| Compound | Space group | Case | Theory | Lowest optical phonon at the zone centre (negative if imaginary) [cm⁻¹] |
|---|---|---|---|---|
| rhombohedral BiGeTe<sub>2</sub> | No. 166 | - | vdW-DF | 27.00 |
| orthorhombic Al<sub>2</sub>Ga<sub>2</sub>P<sub>2</sub>AsSb | No. 25 | - | HISS | 79.62 |
| orthorhombic In<sub>2</sub>Ga<sub>3</sub>P<sub>2</sub>As<sub>3</sub> | No. 44 | - | r2SCAN | 51.49 |
| Ag2NbTa2W | Cmmm, No. 65 | - | MACE-MPA-0 (machine-learned potential) | -26.81 |
| Hf4RhZn | P4/mmm | +2% biaxial strain in the (001) plane | r2SCAN | 59.04 |
| orthorhombic Sc<sub>2</sub>Se<sub>3</sub> | No. 71 | +1% axial strain along [010] at fixed cross-section | PET-OMat-S (machine-learned potential) | 60.02 |
| Pt9Al2Ga | P-3m1 | - | PBEsol | 43.76 |
| tetragonal Zr<sub>2</sub>TiAu | No. 123 | (100)-plane biaxial strain: -1.6% | PET-OMat-S (machine-learned potential) | 88.48 |